Calculated properties

## HCl (Cmc21)
r²SCAN results
formation energy: -0.58 eV/atom